First-principles data

formula; space group; functional; result
C10H8Br2CdCl2N2; P21/c; r²SCAN+rVV10; "effective hole mass along a direction 5° from the a axis 1.8 m_0; mh at 5° to the (001) plane normal 8.1 m_0; b-axis hole effective mass 18 m_0"
Sc2VO5; C2, No. 5; r²SCAN+U; b-axis hole effective mass 39 m_0